DFT results

## W<sub>2</sub>Ga intermetallic (space group P-3m1, trigonal), (01-11) face
r2SCAN results
adsorption energy of whole N2 in r2SCAN: -0.95 eV

## Mn<sub>5</sub>Al intermetallic (space group Cmmm, orthorhombic), (010) face
r2SCAN results
adsorption energy of whole N2 in r2SCAN: -1.47 eV

## Y4Sb2O (space group I4/mmm), (112) surface
r2SCAN results
adsorption energy of whole N2 in r2SCAN: -2.33 eV

## Mn<sub>3</sub>CuAl<sub>4</sub> intermetallic (space group Pmmm, orthorhombic), (112) face
r2SCAN results
adsorption energy of whole N2 in r2SCAN: -0.25 eV

## Sc<sub>3</sub>CO<sub>2</sub> (space group C2/m, monoclinic), (131) face
r2SCAN results
adsorption energy of whole N2 in r2SCAN: -0.44 eV

## Nb<sub>2</sub>S (niobium sulfide) (space group C2/m, monoclinic), (001) face
r2SCAN results
adsorption energy of whole N2 in r2SCAN: -0.70 eV

## Ba2Bi3 (space group Immm), (011) surface
r2SCAN results
adsorption energy of whole N2 in r2SCAN: -0.19 eV

## MgHf3N4 (space group Pm-3m), (100) surface
r2SCAN results
adsorption energy of whole N2 in r2SCAN: -0.39 eV

## ZrGe2 (space group Fddd), (111) surface
r2SCAN results
adsorption energy of whole N2 in r2SCAN: -0.18 eV

## BaAu<sub>5</sub> intermetallic (space group P6/mmm, hexagonal), (20-21) face
r2SCAN results
adsorption energy of whole N2 in r2SCAN: -0.18 eV

## Ho<sub>2</sub>Nb<sub>3</sub>Si<sub>4</sub> (holmium niobium silicide) (space group P2<sub>1</sub>/c, monoclinic), (100) face
r2SCAN results
adsorption energy of whole N2 in r2SCAN: -1.09 eV

## Y<sub>3</sub>Si<sub>2</sub> (yttrium silicide) (space group P4/mbm, tetragonal), (001) face
r2SCAN results
adsorption energy of whole N2 in r2SCAN: -3.88 eV

## La<sub>5</sub>CS<sub>4</sub> (space group I4/m, tetragonal), (001) face
r2SCAN results
adsorption energy of whole N2 in r2SCAN: -1.19 eV

## Sr<sub>4</sub>Ge<sub>2</sub>O (space group P2<sub>1</sub>/m, monoclinic), (010) face
r2SCAN results
adsorption energy of whole N2 in r2SCAN: -0.90 eV

## Mo<sub>2</sub>Al intermetallic (space group P-3m1, trigonal), (01-11) face
r2SCAN results
adsorption energy of whole N2 in r2SCAN: -0.95 eV

## SrPtIn4 (space group Cmcm), (112) surface
r2SCAN results
adsorption energy of whole N2 in r2SCAN: -0.23 eV

## Y<sub>5</sub>Ge<sub>4</sub> (yttrium germanide) (space group Cmce, orthorhombic), (001) face
r2SCAN results
adsorption energy of whole N2 in r2SCAN: -2.01 eV

## triclinic Mn<sub>4</sub>Al<sub>11</sub>, (001) face
r2SCAN results
adsorption energy of whole N2 in r2SCAN: -0.40 eV

## MnFeB<sub>3</sub> (manganese iron boride) (space group Cmcm, orthorhombic), (010) face
r2SCAN results
adsorption energy of whole N2 in r2SCAN: -0.39 eV

## Ba<sub>3</sub>Au<sub>2</sub> intermetallic (space group R-3, rhombohedral), (10-11) face
r2SCAN results
adsorption energy of whole N2 in r2SCAN: -1.23 eV

## La<sub>6</sub>Fe<sub>9</sub>Al<sub>5</sub> intermetallic (space group I4/mcm, tetragonal), (001) face
r2SCAN results
adsorption energy of whole N2 in r2SCAN: -3.73 eV

## CrB-type nickel monoboride, (100) face
r2SCAN results
adsorption energy of whole N2 in r2SCAN: -0.75 eV

## Y<sub>3</sub>Ge<sub>7</sub> (yttrium germanide) (space group Cmmm, orthorhombic), (010) face
r2SCAN results
adsorption energy of whole N2 in r2SCAN: -0.65 eV

## DyFe2Al(10-10) surface (space group P-3m1, No. 164)
r2SCAN results
adsorption energy of whole N2 in r2SCAN: -1.64 eV